Q: What does r²SCAN give for tetragonal AgSrF4 (space group #140)?
A: The density ρ is 4.89 g/cc, the E_hull (compound itself excluded from the hull) is -10 meV per atom and the cohesive energy (E_coh) is 4.16 eV atom⁻¹.

Task: estimate the GGA-PBEsol result for monoclinic Na4Al3Si3O12(O2) (space group #5).
Answer: average volume per atom 14.4 Å3/atom

Q: What does r²SCAN give for Gd2Ir6Cu6Zn5 (space group R-3m)?
A: The bulk modulus is 158 GPa.

Task: estimate the HSE result for tetragonal KPbBrF2 (space group #107).
Answer: calculated energy band gap 4.53 eV

Task: estimate the r²SCAN+U+rVV10 result for tetragonal K4Fe3Cl12 (space group #87).
Answer: max. atomic moment 3.97 μB, Js 0.00 T and magnetic energy difference ΔE = E_other − EFM (lowest-energy other order) -118.9 meV per magnetic atom

Task: estimate the r²SCAN+U result for monoclinic MnV2O6 (space group #12).
Answer: density ρ 2.46 g/cc

Q: What does r²SCAN+U give for LiMoF6 (space group P-1) (remark: the magnetic order is undecided)?
A: The magnetic moment per atom is 0.12 μB/atom.

Task: estimate the r²SCAN+U+V (U and V by linear response) result for orthorhombic TlCoCl3 (space group #62) (element: Co).
Answer: maximum atomic moment m_max within r²SCAN+U+V 2.73 μB

Q: What does r²SCANh give for trirutile-type Bi2MgO6?
A: The calculated energy band gap is 0.97 eV.
Experimentally, it has a band gap of 1.61 eV (trirutile).

Q: What does DFT-LDA give for tetragonal Fr2GeRnF6 (space group #139) (compare: mixture)?
A: The DFT-LDA atomic volume is 21.59 Å3/atom and the LDA formation energy is -2.641 eV atom⁻¹.

Task: estimate the r²SCAN+U result for rhombohedral Mg2CoWO6 (space group #146).
Answer: density ρ 6.09 g/cc and E_hull (compound itself excluded from the hull) 31 meV per atom

Q: What does GGA-PBE give for NdNi4B (space group P6/mmm) (remark: 4f moments left out)?
A: The magnetic moment per atom is 0.00 μB/atom.
In experiments on NdNi4B (phase not stated), the saturation moment per atom is 0.35 μB.

Q: What does r²SCAN give for orthorhombic Fe7NiN2 (space group #38)?
A: The max. atomic moment is 2.82 μB, the Js is 2.18 T, the Fermi-level spin polarization magnitude is 82 % and the magnetic energy difference ΔE = E_other − EFM (lowest-energy other order) is 79 meV per magnetic atom.

Q: What does HSE give for tetragonal TlAlTe2 (space group #119)?
A: The calculated energy band gap is 0.95 eV.

Q: What does r²SCAN give for triclinic CsCuCo2O6 (space group #2)?
A: The average volume per atom is 14.7 Å3/atom.

Task: estimate the r²SCAN+U result for CrF2 (space group Pbam).
Answer: magnetic moment per atom 0.00 μB/atom